When initially clean amorphous InGaZnO4 with 12.0 O atoms per nm² replaced by S (cell area 1.16 nm²) is calculated with r²SCAN+rVV10 (remark: a rebuilt layer, which a real surface needn't reach; from a provisional projection; one patch of a glass that a learned potential made; the slab may be too thin), the pre-modification mean ICOHP of the back bonds to O that survive, at surface Zn that becomes bonded to 3 added S is -1.60 eV and the back-bond strength as mean ICOHP after modification, intact Zn–O bonds of surface Zn bonded to 3 added S is -1.61 eV.
We ran r²SCAN+rVV10 on a rearranged form of bare monoclinic HfO2(001), after replacing 5.7 O per nm² by 2 Cl each (1.05 nm² cell) (remark: a rebuilt layer, which a real surface needn't reach; from a provisional projection) and found that its pre-modification ⟨ICOHP(Hf–O)⟩ over unbroken backbonds of outward-displaced surface Hf coordinated by 4 added Cl is -6.96 eV and its mean ICOHP per surviving Hf–O back bond on the modified surface (lifted surface Hf bonded to 4 of the added Cl atoms) is -7.30 eV.